crystal, symmetry, functional, surface formation energy [J/m^2]
(112̄1) TiNb₂O₆ surface, P321, r2SCAN, 1.1